tetragonal FeRh4AuGa2 (space group P4/mmm), +3% biaxial strain in the (001) plane
functional: HSE
density of states N(E) averaged over approximately EF ± 0.2 eV: 0.273 states/eV per atom
spin polarization near the Fermi level: -37.36 %
maximum spin magnetic moment on a single atom: 3.683 Bohr magnetons

NbRu2Al (space group P4/mmm), -1.5% biaxial strain in the (100) plane, other dimensions held
functional: AM05
density of states N(E) averaged over approximately EF ± 0.2 eV: 0.300 states/eV per atom
⟨vF⟩: 4.731 10⁵ m/s
strain energy per atom: 12.72 meV per atom
average in-plane normal stress (+ tensile, − compressive): -9.239 GPa

tetragonal ScNi2Zn (space group P4/mmm)
functional: GGA-PBEsol
density of states N(E) averaged over approximately EF ± 0.2 eV: 0.465 states/eV per atom
⟨vF⟩: 4.342 10⁵ m/s
GH: 47.24 GPa
modulus of elasticity (Hill average): 127.2 GPa
stiffness matrix element C11: 163.9 GPa
stiffness matrix element C12: 136.8 GPa

tetragonal Ni3Ga (space group I4/mmm)
functional: HSE
remark: doubtful: the average over energy may be far from the value at the Fermi level itself, and can even change the other way
density of states N(E) averaged over approximately EF ± 0.2 eV: 0.467 states/eV per atom